First-principles data

According to r2SCAN+rVV10, Cs2AgTaSe4 (space group Fddd) has an average Bader charge of Cs of 0.81 e, an average Bader charge of Ag of 0.22 e, an average Bader charge of Ta of 1.79 e and an average Bader charge of Se of -0.91 e.
At the r2SCAN+rVV10 level, Ag4Mn3Te8 (space group R-3m) shows an average Bader charge of Ag of 0.16 e, an average Bader charge of Mn of 0.94 e and an average Bader charge of Te of -0.43 e.
According to r2SCAN+rVV10, C2H4N8O2Rb2 (space group P2_1/c) has an average Bader charge of Rb of 0.89 e, an average Bader charge of C of 1.04 e, an average Bader charge of O of -1.29 e, an average Bader charge of N of -0.47 e and an average Bader charge of H of 0.61 e.
At the r2SCAN+rVV10 level, Cs4AgAuP2 (space group C2/m) shows an average Bader charge of Cs of 0.70 e, an average Bader charge of Ag of -0.15 e, an average Bader charge of Au of -0.53 e and an average Bader charge of P of -1.07 e.
At the r2SCAN+U level, Ag3Ni2F7 (space group I4/mmm) shows an average Bader charge of Ag of 0.81 e, an average Bader charge of Ni of 1.49 e and an average Bader charge of F of -0.77 e.
At the r2SCAN+U level, K2Fe2NpO6 (space group Cm) shows an average Bader charge of K of 0.85 e, an average Bader charge of Fe of 1.46 e, an average Bader charge of Np of 2.73 e and an average Bader charge of O of -1.23 e.
According to r2SCAN+rVV10, Fr5H3I2 (space group C2/m) has an average Bader charge of Fr of 0.78 e, an average Bader charge of H of -0.76 e and an average Bader charge of I of -0.82 e.
At the r2SCAN meta-GGA level, Ba3YPd2O9 (space group P6_3/mmc) shows an average Bader charge of Ba of 1.61 e, an average Bader charge of Y of 2.18 e, an average Bader charge of Pd of 1.54 e and an average Bader charge of O of -1.12 e.
According to r2SCAN meta-GGA, Hf5Co6Al (space group Immm) has an average Bader charge of Hf of 1.41 e, an average Bader charge of Co of -1.34 e and an average Bader charge of Al of 0.98 e.
According to r2SCAN meta-GGA, Sr2AgGe3 (space group Fmmm) has an average Bader charge of Sr of 1.40 e, an average Bader charge of Ag of -0.56 e and an average Bader charge of Ge of -0.75 e.
At the r2SCAN meta-GGA level, FrPoF6 (space group R-3m) shows an average Bader charge of Fr of 0.98 e, an average Bader charge of Po of 3.05 e and an average Bader charge of F of -0.67 e.
According to r2SCAN meta-GGA, Tl3Pb4 (space group I4/mmm) has an average Bader charge of Tl of 0.01 e and an average Bader charge of Pb of -0.01 e.
At the r2SCAN meta-GGA level, Sr(IO3)2 (space group P-1) shows an average Bader charge of Sr of 1.71 e, an average Bader charge of I of 2.67 e and an average Bader charge of O of -1.18 e.
According to r2SCAN meta-GGA, Er3Rh3Ga8 (space group Immm) has an average Bader charge of Er of 1.61 e, an average Bader charge of Rh of -0.98 e and an average Bader charge of Ga of -0.24 e.
At the r2SCAN+rVV10 level, TlRhBr6 (space group C2/m) shows an average Bader charge of Tl of 1.09 e, an average Bader charge of Rh of 0.73 e and an average Bader charge of Br of -0.30 e.
According to r2SCAN meta-GGA, Nb3Rh3Ir2 (space group Pmmm) has an average Bader charge of Nb of 1.31 e, an average Bader charge of Rh of -0.57 e and an average Bader charge of Ir of -1.10 e.
According to r2SCAN+rVV10, Rb2NaOBr (space group P4/mmm) has an average Bader charge of Rb of 0.78 e, an average Bader charge of Na of 0.83 e, an average Bader charge of O of -1.55 e and an average Bader charge of Br of -0.85 e.
According to r2SCAN meta-GGA, Ba2Yb(BO3)2Cl (space group P2_1/m) has an average Bader charge of Ba of 1.63 e, an average Bader charge of Yb of 2.23 e, an average Bader charge of B of 2.40 e, an average Bader charge of O of -1.57 e and an average Bader charge of Cl of -0.83 e.
At the r2SCAN meta-GGA level, Ba3Ga5 (space group Cmcm) shows an average Bader charge of Ba of 1.13 e and an average Bader charge of Ga of -0.68 e.
At the r2SCAN+U level, Ba2Co(SeO3)2Cl2 (space group Pnnm) shows an average Bader charge of Ba of 1.66 e, an average Bader charge of Co of 1.41 e, an average Bader charge of Se of 2.02 e, an average Bader charge of Cl of -0.77 e and an average Bader charge of O of -1.21 e.
At the r2SCAN meta-GGA level, CuNi2Se4 (space group Fd-3m) shows an average Bader charge of Cu of 0.45 e, an average Bader charge of Ni of 0.57 e and an average Bader charge of Se of -0.40 e.
According to r2SCAN meta-GGA, YMg3Au4 (space group P4/mmm) has an average Bader charge of Y of 1.78 e, an average Bader charge of Mg of 1.60 e and an average Bader charge of Au of -1.64 e.
At the r2SCAN meta-GGA level, Mg2Pd2Au3 (space group C2/m) shows an average Bader charge of Mg of 1.63 e, an average Bader charge of Pd of -0.50 e and an average Bader charge of Au of -0.75 e.
According to r2SCAN+rVV10, C8H2ClIN2S2Se2 (space group Pc) has an average Bader charge of Cl of -0.19 e.